{"compound": "fluorinated monoclinic HfO2(001) surface with 7.6 bridging F atoms per nm²", "system": "F atom (bonded to N; one of 3 alike) of intact adsorbed NF3, coverage 0.95 per nm²", "method": "r2SCAN+rVV10", "remark": "one of several forms of this termination; the surface is metastable, as it has a lower form; at best metastable, as a reacted form is lower", "F–N bond length [Å]": 1.36, "height relative to the topmost heavy atom of the surface before adsorption [Å]": 1.8}